DFT results

formula	symmetry	functional	result
Ru2ScY	#225	r2SCAN	interband ε2 (0.5 eV) 100; interband ε2 (0.75 eV) 31; interband ε2 (1 eV) 11; interband ε2 (1.25 eV) 8.0; interband ε2 (1.5 eV) 6.8; interband ε2 (2 eV) 11
Hf3Mn4Si4	#71	r2SCAN	largest spin moment within a sphere 2.79 μB; best other order less best altermagnet -69 meV per magnetic atom